Simulation summary

amorphous SiBCN with 8% H (modelled as Si28B24N54C8H10), reaction Si-C + H2O → Si-OH + H-C of one molecule with one Si-C bond, at one 1.9 Å bond picked as typical, with the attacked Si bonded to 2 N and 2 C, and the leaving C to 2 B and 2 Si at angles of 95°, 115° and 130° to the bond | r²SCAN+rVV10 (remark: this method missed its lab check on reaction energies; the glass is a bond-switching model; other bonds change too; this glass's gap and easiest reactions may be those of defects; the attacked bond doesn't fully break) | G(products) − G(reactants) at 25 °C with each gas at 1 bar 2.16 eV | G(products) − G(reactants) at 400 °C with each gas at 1 bar 2.81 eV | G(products) − G(reactants) at 900 °C with each gas at 1 bar 3.66 eV
one hydrogen atom introduced into the amorphous W2N structure, in one cell, at the most stable site, with nearby atoms W 1.94, W 1.96, W 1.98 Å away | DFT (r2SCAN) (remark: a learned potential made the glass) | H vib. freq. (lowest of 3, fixed host) 857 cm⁻¹ | intermediate of the three vibrational eigenfrequencies of the H atom in a static host 1068 cm⁻¹ | vibration frequency of the stiffest of the three hydrogen modes in a static host 1220 cm⁻¹
reaction SiF* + H* → HF* + Si* on Co/Si-terminated CoSi(100) | harmonic transition-state theory on optB88-vdW//rev-vdW-DF2 (remark: the same calculation in rev-vdW-DF2 missed its lab check on barriers) | log10 of the forward rate constant in s⁻¹ at 200 °C, per site at unit coverages -2.7 | log10 of the forward rate constant in s⁻¹ at 300 °C, per site at unit coverages 0.1 | log10 of the forward rate constant in s⁻¹ at 400 °C, per site at unit coverages 2.1 | log10 k_b (s⁻¹ per site, unit coverages) at 300 °C 9.7
TaSi2 (space group P6222), Mn migration by the vacancy mechanism, on Ta's site, paired with a vacancy of Ta | DFT (r2SCAN) (remark: not checked against measurements; an upper bound; a lower path may be missing; activation energies built on it missed their lab check) | migration energy along [001] 5.74 eV | upper bound on the 3D migration barrier 5.85 eV | peak energy of the highest impurity–vacancy exchange step, measured from the most strongly bound impurity–vacancy pair 2.72 eV
hydroxylated monoclinic HfO2(-111) slab with surface densities of 2.3 terminal OH, 2.3 bridging OH and 2.3 H2O per nm², etch step *Hf + *OH + HF(g) + HF(g) → *Hf-F + HF(g) + H2O(g) (HF turning OH into H2O, with a second HF as the proton's relay), 1.31 nm² cell | RPBE//r²SCAN+rVV10 (remark: not checked against measurements; a barrierless path may exist; a higher saddle may lie on the way; a lower path may exist; the saddle covers only a later part of the step) | activation barrier relative to the initial state 0.05 eV | energy of the transition state relative to the isolated reactants -1.42 eV
the Σ99 (7 7 10)[1-10] symmetric tilt grain boundary in bcc W | DFT (PBEsol) (remark: the same calculation in r2SCAN missed its lab check) | grain boundary formation energy 2.434 J/m^2
Ga/Ta co-doped tetragonal ZrO2 (P42/nmc) with 12.5% Ga and 12.5% Ta on the cation sites, stress-free, one quasi-random Zr24Ga4Ta4O64 cell | DFT (r2SCAN) (remark: not checked against measurements; the tetragonal cell is distorted, and is tetragonal only on average) | ε_∞ (mean) 4.96
amorphous SiO2 surface with an OH density of 4.1 nm⁻², reaction [C4H9O3P]H* + Mo(NtBu)2(NMe2)2 → [C4H9O3P]Mo(NtBu)2(NMe2)* + HNMe2 (Mo(NtBu)2(NMe2)2 = bis(tert-butylimido)bis(dimethylamido)molybdenum) at a full inhibitor layer of butylphosphonic acid (bound by BuPO3H2 + OH* → PC4H10O3* + H2O; 3.4 per nm²), less one molecule per cell,, 1.45 nm² cell, gas at 10 Pa | transition-state theory on optB88-vdW//r²SCAN+rVV10 (remark: not checked against measurements; a lower path may exist; from a constrained structure, not a true saddle; one patch of a glass that a learned potential made; the slab has a lower form; the top may be a constrained point on the way into the layer; with estimated vibrations) | Arrhenius activation energy at 250 °C, relative to the adsorbed state 0.46 eV | lg(k/s⁻¹) for the reaction starting from the adsorbed state, 250 °C 3.4 | decadic logarithm of the reaction probability per incident molecule at 250 °C -2.2
amorphous InGaZnO4 surface with an OH density of 6.9 nm⁻², reaction O-H* + Si2Cl6 → O-Si(SiCl3)Cl2* + HCl (first ligand exchange; SiCl3 = trichlorosilyl), 1.16 nm² cell | RPBE//r²SCAN+rVV10 (remark: not checked against measurements; one patch of a glass that a learned potential made) | energy of the separated products relative to the separated reactants -0.07 eV | reaction energy from separated reactants to separated products, best site found 0.12 eV | reaction energy from separated reactants to adsorbed products, before desorption 0.18 eV | E_des of the gaseous product -0.25 eV
the gas-phase reaction InMe2(NHMe) → InHMe2 + HN=CH2 | r²SCAN-D4//PBE0-D3(BJ) (remark: not checked against measurements) | reaction enthalpy change, ΔH_rxn (298 K) 131.1 kJ mol⁻¹
polar orthorhombic (Pca21) ZrO2 with Y on 9.38% of the cation sites and V on 9.38% of the cation sites, stress-free, one quasi-random Zr26Y3V3O64 cell, single domain, axis 1 the long one and 3 along the polarization as counted from fluorite | r²SCAN+rVV10 (remark: not checked against measurements; the polar phase is strongly distorted) | elastic stiffness coefficient c11 (Voigt notation) 254 GPa | elastic stiffness coefficient c22 (Voigt notation) 336 GPa | elastic stiffness coefficient c33 (Voigt notation) 358 GPa | elastic stiffness coefficient c23 (Voigt notation) 128 GPa | elastic stiffness coefficient c13 (Voigt notation) 83 GPa | elastic stiffness coefficient c12 (Voigt notation) 97 GPa
hydroxyl-covered (0001) face of alpha-Al2O3 bearing 15.3 bridged OH groups per square nanometre, surface O atom (bonded to H and 2 Al, and to Hf of the adsorbate; donating 2 H bonds to O; level with the adsorbate-free surface's top heavy atom; O-Al 1.85 to 2.06 Å, O-adsorbate Hf 2.30 Å) beside the adsorbed product of the step O-HfCl3* + H2O → O-HfCl2(OH)* + HCl (earlier: HfCl4 binds at O-H and loses Cl as HCl), coverage 0.73 per nm² | r²SCAN on r²SCAN+rVV10 geometries (remark: the product may have lower forms) | ground-state partial charge on O from Bader analysis -1.50 e | Bader charge on O in the core-hole state, including the charge of the hole -0.93 e